Calculated properties

Task: estimate the PET-OMat-S (machine-learned potential) result for Mg3Y3AgCuZn (P-6).
Answer: Voigt–Reuss–Hill shear modulus 21.54 GPa, E<sub>Hill</sub> 57.18 GPa, C11 79.37 GPa, C12 40.17 GPa, C13 47.56 GPa and C33 68.00 GPa

Task: estimate the PET-OMat-S (machine-learned potential) result for the iron iridium silicide FeIr<sub>4</sub>Si<sub>2</sub> (R-3m).
Answer: Voigt–Reuss–Hill shear modulus 91.81 GPa, E<sub>Hill</sub> 243.6 GPa, C11 358.9 GPa, C12 172.8 GPa, C13 186.2 GPa and C33 302.4 GPa

Q: What does SevenNet-l3i5 (machine-learned potential) give for α-niobium(IV) oxide?
A: The Voigt–Reuss–Hill shear modulus is 64.21 GPa, the E<sub>Hill</sub> is 175.0 GPa, the C11 is 305.3 GPa, the C12 is 137.2 GPa, the C13 is 173.6 GPa and the C33 is 343.3 GPa.
In the lab, it shows a shear modulus of 97.19 GPa (tetragonal, 296 K, Hill average from single-crystal constants, ultrasonic pulse), a C11 of 433 GPa (low-temperature phase (distorted rutile), single crystal, low temperature), a C12 of 93 GPa (low-temperature phase (distorted rutile), single crystal, low temperature), a C13 of 171 GPa (single crystal, 293 K) and a C33 of 388 GPa (low-temperature phase (distorted rutile), at low temperature).

Task: estimate the MACE-MPA-0 (machine-learned potential) result for the lead chromium fluoride PbCrF<sub>6</sub> (Fm-3m).
Answer: Voigt–Reuss–Hill shear modulus 20.78 GPa, E<sub>Hill</sub> 51.29 GPa, C11 98.58 GPa, C12 -1.09 GPa, C44 10.50 GPa and ν<sub>H</sub> 0.234